DFT results

vacancy-ordered double perovskite cesium platinum iodide / DFT-r2SCAN / formation energy: -0.97 eV atom⁻¹
gallium fluoride [Pm-3m, cubic] / DFT-r2SCAN / mass density: 3.96 g/cm^3 / energy of cohesion: 4.24 eV atom⁻¹ [expt.: GaF3 (R-3c): density 4.47 g/cm³ (298 K), cohesive energy 4.35 eV per atom (heats of formation)]
SnYBaP$_3$ [C2/m, monoclinic], NM calculation / DFT-r2SCAN / V/N: 27.7 A^3/atom
Na2ZnSiSe3S [P1] / r²SCAN+rVV10 / V/N: 23.6 A^3/atom